Calculated properties

Compound & System & Theory & Remark & Result \\
\hline
t-phase Hf$_{0.5}$Zr$_{0.5}$O$_{2}$ (space group P42/nmc) with 3.12 cation% Si & stress-free, Zr$_{16}$Hf$_{15}$SiO$_{64}$ SQS supercell, one configuration & LDA & the same calculation in r2SCAN+rVV10 missed its lab check; functionals disagree widely & one third of the trace of the static dielectric tensor at fixed strain 37.4; lowest principal static dielectric constant at constant strain 22.7; ε$_{2}$^S (static, ε$_{1}$^S ≤ ε$_{2}$^S ≤ ε$_{3}$^S, principal values) 43.4; highest principal static relative permittivity at constant strain 46.2 \\
polar Pca2₁ phase of HfO$_{2}$ with 6.25 cat.% Si & (001) film, -3% biaxial strain, one Hf$_{30}$Si$_{2}$O$_{64}$ SQS & r²SCAN & not checked against measurements & one third of the trace of the static dielectric tensor at fixed strain 20.4; ε$_{⊥}$ (static, normal to the film plane, fixed strain) 23.1; average ion-clamped dielectric constant ε$_{∞}$ 4.66; static k value along the long a-axis at fixed strain 18.1; constant-strain static dielectric constant, b-axis component 19.9; ε$_{33}$^S (static, polar axis c) 23.1 \\
polar orthorhombic (Pca2_1) ZrO$_{2}$, Y on 3.12% of cation sites, Sc on 3.12% of cation sites, compensating O vacancies on 1.56% of O sites & stress-free, Zr$_{30}$YScO$_{63}$ SQS supercell, one configuration & LDA & - & one third of the trace of the static dielectric tensor at fixed strain 24.5; static k value along the long a-axis at fixed strain 20.9; constant-strain static dielectric constant, b-axis component 26.1; ε$_{33}$^S (static, polar axis c) 26.4 \\
monoclinic ZrO$_{2}$, space group P21/c & lattice-matched to the polar phase's (001) plane under -1% biaxial strain, in its own preferred orientation by energy & r2SCAN+rVV10 & not checked against measurements & one third of the trace of the static dielectric tensor at fixed strain 19.3; static permittivity normal to the film at fixed strain, with its long axis along the film's normal and its twofold axis in the film's plane 16.1; average ion-clamped dielectric constant ε$_{∞}$ 4.92; lowest principal static dielectric constant at constant strain 15.9; ε$_{2}$^S (static, ε$_{1}$^S ≤ ε$_{2}$^S ≤ ε$_{3}$^S, principal values) 20.4; highest principal static relative permittivity at constant strain 21.5 \\
polar orthorhombic (Pca2_1) ZrO$_{2}$, Gd on 6.25% of cation sites, Ge on 3.12% of cation sites, compensating O vacancies on 1.56% of O sites & stress-free, Zr$_{29}$Gd$_{2}$GeO$_{63}$ SQS supercell, one configuration & PBEsol & - & one third of the trace of the static dielectric tensor at fixed strain 28.8; static k value along the long a-axis at fixed strain 23.1; constant-strain static dielectric constant, b-axis component 29.9; ε$_{33}$^S (static, polar axis c) 33.5 \\
monoclinic (P21/c) HfO2 with Y on 6.25% of the cation sites and F on 3.12% of the anion sites & stress-free, one quasi-random Hf30Y2O62F2 cell & HSE06 & - & one third of the trace of the static dielectric tensor at fixed strain 16.8; lowest principal static dielectric constant at constant strain 14.2; ε$_{2}$^S (static, ε$_{1}$^S ≤ ε$_{2}$^S ≤ ε$_{3}$^S, principal values) 17.4; highest principal static relative permittivity at constant strain 18.7 \\
polar orthorhombic (Pca21) Hf$_{0.5}$Zr$_{0.5}$O$_{2}$ with Gd on 6.25% of the cation sites and compensating vacancies on 1.56% of the O sites & (001) film, -2% biaxial strain, one Hf$_{15}$Zr$_{15}$Gd$_{2}$O$_{63}$ SQS & r²SCAN & not checked against measurements & one third of the trace of the static dielectric tensor at fixed strain 22.3; ε$_{⊥}$ (static, normal to the film plane, fixed strain) 25.0; average ion-clamped dielectric constant ε$_{∞}$ 4.83; static k value along the long a-axis at fixed strain 19.2; constant-strain static dielectric constant, b-axis component 22.8; ε$_{33}$^S (static, polar axis c) 25.0 \\
P21/c-phase Hf$_{0.5}$Zr$_{0.5}$O$_{2}$ doped with aluminum (6.25% of cations), with oxygen vacancies on 1.56% of oxygen sites for charge compensation and on another 3.12% without compensation & stress-free, Hf$_{15}$Zr$_{15}$Al$_{2}$O$_{61}$ SQS supercell, one configuration & r2SCAN+rVV10 & not checked against measurements & one third of the trace of the static dielectric tensor at fixed strain 18.4; average ion-clamped dielectric constant ε$_{∞}$ 5.04; lowest principal static dielectric constant at constant strain 15.3; ε$_{2}$^S (static, ε$_{1}$^S ≤ ε$_{2}$^S ≤ ε$_{3}$^S, principal values) 19.2; highest principal static relative permittivity at constant strain 20.7 \\
Ca$_{3}$Hf$_{2}$O$_{7}$ in the Ruddlesden-Popper structure & (001) film at -2% biaxial strain, space group Cmc21, the ideal Ruddlesden-Popper cell's axes a ≤ b, single domain at 0 K and fixed strain & r2SCAN+rVV10 with PBEsol's Born charges and ε∞ & not checked against measurements & mean static relative permittivity 21.3; through-thickness static relative permittivity 22.2; static dielectric constant along a 20.9; static dielectric constant along b 20.9; zero-frequency relative permittivity for E ∥ c 22.2 \\
polar orthorhombic (Pca21) Hf0.5Zr0.5O2 with C on 6.25% of the cation sites & stress-free, one quasi-random Hf15Zr15C2O64 cell & PBEsol & - & one third of the trace of the static dielectric tensor at fixed strain 22.7; static k value along the long a-axis at fixed strain 20.5; constant-strain static dielectric constant, b-axis component 23.4; ε$_{33}$^S (static, polar axis c) 24.2 \\
tetragonal (P42/nmc) HfO2 with In on 6.25% of the cation sites and compensating vacancies on 1.56% of the O sites & clamped to the polar phase's (001) plane at -2% biaxial strain, in its own lowest orientation, one quasi-random Hf30In2O63 cell & r²SCAN & the same calculation in r2SCAN+rVV10 missed its lab check; the tetragonal cell is distorted, and is tetragonal only on average & one third of the trace of the static dielectric tensor at fixed strain 26.7; static κ normal to the film at fixed strain, in-plane fourfold axis 30.9; lowest principal static dielectric constant at constant strain 19.4; ε$_{2}$^S (static, ε$_{1}$^S ≤ ε$_{2}$^S ≤ ε$_{3}$^S, principal values) 29.5; highest principal static relative permittivity at constant strain 31.1 \\
polar o-HfO$_{2}$ co-doped on the cation sublattice with Mg (6.25%) and Ta (12.5%) & stress-free, Hf$_{26}$Ta$_{4}$Mg$_{2}$O$_{64}$ SQS supercell, one configuration & r²SCAN & - & one third of the trace of the static dielectric tensor at fixed strain 23.0; static k value along the long a-axis at fixed strain 20.1; constant-strain static dielectric constant, b-axis component 25.1; ε$_{33}$^S (static, polar axis c) 23.8 \\
rutile TiO2 with 1 Sc for Ti and 1 interstitial H in 8 formula units & lowest arrangement found, stress-free, space group P1, the ideal rutile cell's axes a ≤ b, single domain at 0 K and fixed strain & r2SCAN+rVV10 with PBEsol's Born charges and ε∞ & this method missed its lab check; undoped rutile TiO2 comes out much too soft & mean static relative permittivity 85.7; static dielectric constant along a 85.3; static dielectric constant along b 84.7; zero-frequency relative permittivity for E ∥ c 87.1 \\
P21/c ZrO$_{2}$ with 3.12% of the cations replaced by Be, charge-balanced by O vacancies at 1.56% site concentration & stress-free, Zr$_{31}$BeO$_{63}$ SQS supercell, one configuration & r2SCAN+rVV10 & - & one third of the trace of the static dielectric tensor at fixed strain 19.3; lowest principal static dielectric constant at constant strain 16.0; ε$_{2}$^S (static, ε$_{1}$^S ≤ ε$_{2}$^S ≤ ε$_{3}$^S, principal values) 20.5; highest principal static relative permittivity at constant strain 21.5 \\
polar orthorhombic (Pca21) Hf$_{0.5}$Zr$_{0.5}$O$_{2}$ with Ga on 6.25% of the cation sites and compensating vacancies on 1.56% of the O sites & stress-free, Hf$_{15}$Zr$_{15}$Ga$_{2}$O$_{63}$ SQS supercell, one configuration & LDA & - & one third of the trace of the static dielectric tensor at fixed strain 24.8; static k value along the long a-axis at fixed strain 20.5; constant-strain static dielectric constant, b-axis component 25.5; ε$_{33}$^S (static, polar axis c) 28.5 \\
tetragonal (P42/nmc) ZrO2 with Yb on 6.25% of the cation sites and compensating vacancies on 1.56% of the O sites & stress-free, one quasi-random Zr30Yb2O63 cell & r²SCAN & the same calculation in r2SCAN+rVV10 missed its lab check & one third of the trace of the static dielectric tensor at fixed strain 46.3; lowest principal static dielectric constant at constant strain 20.3; ε$_{2}$^S (static, ε$_{1}$^S ≤ ε$_{2}$^S ≤ ε$_{3}$^S, principal values) 57.5; highest principal static relative permittivity at constant strain 61.1 \\